Calculated properties

Within HISS, an O vacancy plus added H and F near the interface between amorphous Al2O3 and the amorphous InGaZnO4 beneath it (2.0 Å deep in a-Al2O3, measured from interface 1) (remark: one site in one model; shallow levels aren't counted) is found to have a stable defect charge from VBM to CBM of amorphous InGaZnO4 of 2 e.
V_O + 2 F near the a-SiO2/a-InGaZnO4 interface (0.7 Å deep in a-InGaZnO4, measured from interface 2) was studied in DFT-r2SCAN (remark: one site in one model; shallow levels aren't counted), where its stable defect charge from VBM to CBM of amorphous InGaZnO4 equals 0.00 e.
V_O near the a-HfO2/a-InGaZnO4 interface (z = 3.1 Å into a-HfO2 (z = 0 at interface 1), bonding neighbors: 3 Hf) was studied in DFT-HSE06 (remark: one site in one model; shallow levels aren't counted; a nearby site is lower; a lower state of another sort isn't counted; a lower structure may be missing), where its stable defect charge from VBM to CBM of amorphous InGaZnO4 equals 2 e.